Calculated properties

When a tellurium-for-phosphorus substitution in AsNa2PRe2 (P4mm) (1-in-4 doping, with +3% equibiaxial strain parallel to (001)) is calculated with PET-OMat-S (machine-learned potential), the ΔE_sub is 1.29 eV.

When a zinc-for-aluminum substitution in AlNTi2 (P63/mmc) (1-in-8 replacement) is calculated with PBEsol, the ΔE_sub is 0.59 eV.

We ran PBE on a niobium-for-tantalum substitution in MoN2Ta (P-6m2) (1-in-9 replacement) (remark: doubtful: it includes the strain energy of another functional's geometry) and found that its ΔE_sub is -0.12 eV.

We ran PBE on an aluminum-for-silicon substitution (site 1 of 4) in C2HfSi (Cm) (1-in-12 replacement) (remark: doubtful: it includes the strain energy of another functional's geometry) and found that its ΔE_sub is 0.52 eV.

We ran rVV10 on C substituting for As (6-fold site) in As2S3 (C2/m) (1 in 12) (remark: doubtful) and found that its ΔE_sub is 2.55 eV.

We ran LDA on a lead-for-gallium substitution in chalcopyrite CuGaSe2 (I-42d) (1-in-8 replacement) and found that its ΔE_sub is 1.52 eV.

We ran r2SCAN on B substituting for C (site 1 of 3) in ZrTa5C6 (P-3m1) (1 in 24) and found that its ΔE_sub is 0.08 eV.

We ran PBE on an antimony-for-aluminum substitution in Al2Ru3Y (P6/mmm) (1-in-12 replacement) (remark: doubtful: it includes the strain energy of another functional's geometry) and found that its ΔE_sub is 1.06 eV.